First-principles data

HSE06 run on Ba3In2Bi4(010) slab (C2/m, no. 12), t_film = 4.9 Å (remark: doubtful: this k-mesh is coarse for a metal) finished: E_vac − E_VBM = 3.1 eV
r2SCAN run on Cs2MoO2S2 (C2/c), (001) surface, 13.1 Å film finished: E_vac − E_VBM = 5.8 eV
HSE06@PBE run on scheelite-type CaMoO4(001) slab (I4_1/a, no. 88), t_film = 11.3 Å finished: E_vac − E_VBM = 8.6 eV
HSE06 run on PbSnSe2(100) slab (P4/nmm, no. 129), t_film = 4.4 Å finished: E_vac − E_VBM = 5.1 eV
r2SCAN run on Rh2O3(II), (100) surface plane, t_film = 14.5 Å finished: E_vac − E_VBM = 4.8 eV
WC run on K3F2Br (Immm), (100) surface, 4.3 Å film finished: E_vac − E_VBM = 5.1 eV
r2SCAN run on CaYO2Cl(010) slab (C2/m, no. 12), t_film = 5.9 Å finished: E_vac − E_VBM = 5.2 eV
r2SCAN run on ordered In0.2Al0.8As0.8Sb0.2(11-20) slab (R3m, no. 160), t_film = 4.1 Å finished: E_vac − E_VBM = 5.7 eV
PBEsol run on CsKO(001) slab (C2/m, no. 12), t_film = 13.5 Å finished: E_vac − E_VBM = 2.0 eV
HSE12s run on BiF3(100) slab (Pnma, no. 62), t_film = 16.3 Å finished: E_vac − E_VBM = 8.4 eV
HSE06 run on orthorhombic TlBr, 2D form, 2 ML finished: E_vac − E_VBM = 5.6 eV
r2SCAN run on Sn2PtS6, neutral S vacancy (next to 1 Pt and 2 Sn) in a sheet, 27-atom cell (remark: doubtful) finished: E_vac − E_VBM = 5.8 eV